With HSE06, we obtain for the (11-20) face of Ac2S2Te (P-3m1, trigonal) (4.8 Å film) a CBM depth below vacuum of 2.32 eV.
With rMS-RPBEl, we obtain for the (010) face of BaMgSi (Pnma, orthorhombic) (9.5 Å film) a CBM depth below vacuum of 2.27 eV.